Computed values

Formula	Symmetry	observed	Method	Result
zinc-blende BeS	F-43m	density 2.36 g/cm³ (ZnS type)	r²SCAN	density 2.36 g/cm3; energy above the lowest-energy combination of other phases -1230 meV/atom
K2MoO4	C2/m	density 3.105 g/cm³ (monoclinic, X-ray powder diffraction)	r²SCAN	density 3.12 g/cm3; energy above the lowest-energy combination of other phases -135 meV/atom; energy of cohesion 4.95 eV atom⁻¹
BaNa$_2$RbH$_5$	Amm2	-	r²SCAN	density 2.81 g/cm3; energy of cohesion 2.21 eV atom⁻¹
BeZrN2	P3m1	-	r²SCAN	density 5.00 g/cm3; energy above the lowest-energy combination of other phases 192 meV/atom; energy of cohesion 6.14 eV atom⁻¹